Calculated properties

[r2SCAN] orthorhombic AsIn3Se2 (Immm): net magnetization = 0.00 μ_B/atom
[r2SCAN] triclinic BiO6VZn2 (P-1): net magnetization = 0.00 μ_B/atom
[r2SCAN] BaSr4O5 (I4/m): net magnetization = 0.00 μ_B/atom
[r2SCAN] EuNb8O14 (Pbam) (remark: the magnetic order is undecided): net magnetization = 0.30 μ_B/atom